Computed values

Crystal & Space group & Case & Method & Ionization potential (IP) [eV] \\
\hline
HInO₂(100) & Pmn2₁, #31 & 16.7 Å thick film & r2SCAN+rVV10 & 6.65 \\
SiGe & Pmma & (001) surface, 22.4 Å film, hydrogen-capped & HSE06@PBE & 4.85 \\